(101) Y₂Ti₂O₅S₂ surface [I4/mmm], 11.1 Å thick film by HSE06 → electron affinity 3.2 eV
CsKNa2Te2 [P-3m1], (10-10) surface, 18.5 Å film by AM05 → electron affinity 2.2 eV
scandium bismuth selenide ScBiSe₃ [P2₁/m], (010) surface, 7.9 Å thick film by WC → electron affinity 4.2 eV
NaSbS₂, (001)-oriented film, roughly 11 Å in thickness, outermost Na sites occupied by Tl by HSE06 → electron affinity 3.7 eV